DFT results

Al3GaIn2P6 (space group Cm) by DFT-HSE06 (remark: doubtful: it includes the strain energy of another functional's geometry) → ΔH_mix relative to GaAlP2 (R3m) and InAlP2 (R3m) -1.446 meV atom⁻¹
Al3Ga2InP6 (space group Cm) by PBE+D3(BJ) (remark: doubtful: it includes the strain energy of another functional's geometry) → ΔH_mix relative to GaAlP2 (R3m) and InAlP2 (R3m) -1.970 meV atom⁻¹